Computed values

- NbP [I41md]: r2SCAN meta-GGA −ΔE_rxn for O2 uptake 6.66 eV per molecule, first-step O2 uptake by mass 64.6 %
- monoclinic Ba2S3 [C2/m]: HSE06 hybrid DFT calculated band gap 2.61 eV
- Heusler Co2FeGe [Fm-3m]: PBEsol+DMFT at 600 K with a fixed double counting share of the density of states projected onto magnetic ions at the poorer gap edge in dynamical mean-field theory (0 if there is no gap or a wide band sets it) 0.00 %
- Y2O2(O2) [C2/m], (001) surface: r2SCAN meta-GGA E_surf 1.06 J/m²
- orthorhombic V2HfO6 [Pbcn], double counting: following, bands: pbesol, kelvin: 600: PBEsol+DMFT at 600 K, paramagnetic paramagnetic DFT+DMFT gap 0.0 eV, largest persistent on-site moment along one axis in the paramagnetic DMFT solution 0.96 μB, highest DMFT-calculated instantaneous local moment along the quantization axis 1.54 μB
- orthorhombic VRb2OF5 [Imm2]: r2SCAN+U calculated smallest direct gap 3.47 eV
- monoclinic AgPS3 [C2/m]: r2SCAN+rVV10 formation energy per atom -0.24 eV per atom
- tetragonal Ga2MgGeN4 [I-42m], ion: Mg, by: vacancy, directions: 1: a learned potential (on structures that it relaxed and DFT didn't) MLIP migration energy for vacancy-mediated Mg diffusion along the most favorable pathway 4.07 eV